Computed values

Compound, Space group, Method, Calculated minimum direct band gap [eV], Calculated band gap in the presence of spin-orbit coupling [eV]
Fr2LiVO4, Cmc21, HSE06, 5.66, 5.53